DFT results

WVO4 (Cmmm); DFT-HSE06 (remark: not the ground state); largest spin moment on one atom 1.444 μB
Mg1 O2 Zn1 (Pm), N substitutional on O (site 6 of 8), with 6.25% nitrogen; DFT-PBE (remark: doubtful); largest spin moment on one atom 0.464 μB
VCrBr3Cl3, sheet; MS2; largest spin moment on one atom 2.714 μB
anhydrite (calcium sulfate) (Cmcm), In substitutional on Ca, 1-in-8 replacement; DFT-r2SCAN (remark: doubtful); largest spin moment on one atom 0.286 μB